[PET-MAD-S 1.6+D3(BJ) (machine-learned potential)] rhombohedral RbIrS₂ (space group R3̄m, #166): C44 = 41.55 GPa, Poisson's ratio (Voigt–Reuss–Hill average) = 0.267, polycrystalline P-wave velocity = 4.494 km/s, aggregate shear-wave velocity VS = 2.535 km/s, Debye temperature derived from elastic moduli = 305.6 K
[Stillinger-Weber (force field)] tetragonal ordered HgS₀.₈Te₀.₂ (space group I4̄, #82): C44 = 26.28 GPa, Poisson's ratio (Voigt–Reuss–Hill average) = 0.345, polycrystalline P-wave velocity = 3.405 km/s, aggregate shear-wave velocity VS = 1.658 km/s, Debye temperature derived from elastic moduli = 185.7 K